Q: What does r²SCAN on r²SCAN+rVV10 geometries give for free-standing ZrO2(111) (cubic P-43m parent phase, thickness of 5 cation layers) (with 4 H2O taken up on each face per 45 Å² cell) (remark: not checked against measurements)?
A: The E(parent bulk) − E(monoclinic P21/c bulk) is 112.2 meV per cation.

Task: estimate the HSE06 on r²SCAN+rVV10 geometries result for Mn-doped tetragonal (P42/nmc) ZrO2 with Mn on 9.38% of cation sites and compensating vacancies on 4.69% of O sites (stress-free, one quasi-random Zr29Mn3O61 cell) (remark: not checked against measurements; a more distorted form of the stress-free polar phase is lower; an electronic state is unsure).
Answer: highest occupied level relative to that of the polar Pca2_1 phase, aligned at the anions 0.01 eV and lowest unoccupied level relative to that of the polar Pca21 phase, aligned at the anions 0.32 eV